Within r²SCAN+rVV10, C14H15NO2S (space group P-1) is found to have a mean net atomic charge of C from Bader analysis of -0.02 e, a mean net atomic charge of H from Bader analysis of 0.09 e, a mean net atomic charge of O from Bader analysis of -1.40 e, a mean net atomic charge of N from Bader analysis of -1.40 e and a mean net atomic charge of S from Bader analysis of 3.17 e.